ordered VS0.8Se1.2 in P3m1, No. 156, on the lattice of Sn5S4Se6 by rev-vdW-DF2 -> density of states within about 0.4 eV of the Fermi energy 1.056 states/eV per atom, DOS spin polarization near E_F 78.88 %, max. atomic spin moment m_s 1.444 μ_B
Li2CaY3S6 in C2/m, No. 12 by r2SCAN meta-GGA -> density of states within about 0.4 eV of the Fermi energy 0.227 states/eV per atom, G_VRH 40.10 GPa, E_Hill 98.52 GPa, ν (Hill average) 0.228, longitudinal sound velocity v_l (polycrystalline) 5.809 km s⁻¹, S-wave velocity of the polycrystalline material 3.447 km s⁻¹
Sr6AgPt in P-3, No. 147 by DFT (PBEsol) -> density of states within about 0.4 eV of the Fermi energy 0.772 states/eV per atom, relative energy E_rel (reference: R-3 ordering) 9.676 meV/atom
VCrMo2C2N2 in P-3m1, No. 164 by optPBE-vdW -> density of states within about 0.4 eV of the Fermi energy 0.430 states/eV per atom
NbMo2Pt2Si6 in Cm, No. 8 by DFT (PBEsol) -> density of states within about 0.4 eV of the Fermi energy 0.506 states/eV per atom
URh2Ge2 in I4/mmm, No. 139 by HSE06 hybrid DFT -> density of states within about 0.4 eV of the Fermi energy 0.309 states/eV per atom, max. atomic spin moment m_s 2.351 μ_B
Hf2ZrNi4Si4 in Immm by vdW-DF3-opt2 -> density of states within about 0.4 eV of the Fermi energy 0.378 states/eV per atom
Lu6Zn4CdSi in Cmmm, No. 65 by r2SCAN meta-GGA -> density of states within about 0.4 eV of the Fermi energy 0.545 states/eV per atom, G_VRH 43.58 GPa, E_Hill 109.6 GPa, ν (Hill average) 0.257, longitudinal sound velocity v_l (polycrystalline) 3.738 km s⁻¹, S-wave velocity of the polycrystalline material 2.137 km s⁻¹
Mo5Ge3 in I4/mcm, No. 140 by HSEsol -> density of states within about 0.4 eV of the Fermi energy 0.497 states/eV per atom
Zr2Cr2AlC3 in P63/mmc, No. 194, on the lattice of Ti2Cr2AlC3 by EV93 -> density of states within about 0.4 eV of the Fermi energy 0.539 states/eV per atom
HfGeSe4 in I41/a, No. 88 by MS2 -> density of states within about 0.4 eV of the Fermi energy 0.215 states/eV per atom
ScZr3Cu4 in P4/mmm, No. 123 by DFT (PBEsol) -> density of states within about 0.4 eV of the Fermi energy 1.069 states/eV per atom